## Pd8GaAs2 in Immm
r2SCAN results
number of electrons in occupied 4s states per As atom: 1.6
normalized first moment of the occupied As 4s projected density of states about EF: -12.11 eV
number of electrons in occupied 4p states per As atom: 3.4
normalized first moment of the occupied As 4p projected density of states about EF: -4.97 eV